Zn4Se5O3 (P-43m) was studied in revTPSS, where its theoretical E_gap equals 0.00 eV.

Within hybrid DFT (HSE06), the orthorhombic Cd₅S₂Se₃(100) surface (Imm2, #44) (film 8.5 angstroms in thickness) is found to have a theoretical direct gap E_g,dir of 2.402 eV.

Sr substituting for Ca (4-fold site) in Ca4PdN2 (Cmcm) (1 in 16) was studied in hybrid DFT (HSE06), where its theoretical maximum bandgap in the neighbourhood of the Fermi energy equals 0.821 eV and its theoretical E_gap (HOMO-LUMO) equals 0.821 eV.

Within LC-ωPBE, the point defect As_Te in tetragonal MgCd₂HgTe₄ (I4̄, #82) (1 in every 16 substituted) (remark: doubtful) is found to have a theoretical maximum bandgap in the neighbourhood of the Fermi energy of 4.265 eV, a theoretical E_gap (HOMO-LUMO) of 4.265 eV and a total spin magnetic moment of the cell of 1 Bohr magnetons.

the orthorhombic Zr₃GeO(100) surface (Cmcm, #63) (film 5.3 angstroms in thickness) was studied in SevenNet-0 (machine-learned potential), where its surface formation energy equals 1.55 J/m^2.

Within AM05, tetragonal SrLa₂ (I4/mmm, #139) is found to have a softest optical mode frequency at q = 0 (negative if unstable) of 64.31 cm-1.

The point defect Rh_Pt⁰ in tetragonal MoRh₄Pt₄ (I4/mmm, #139) (supercell size: 27 atoms, reference: pure elements) was studied in DFT (r2SCAN), where its formation energy E_f equals 0.02 eV.

Within BEEF-vdW, the point defect Sn_Bi in trigonal Hf₃Zr₃ZnBi₂ (P31m, #157) (1 in every 12 substituted) (remark: doubtful: it includes the strain energy of another functional's geometry) is found to have a substitution energy E_sub of -0.46 eV.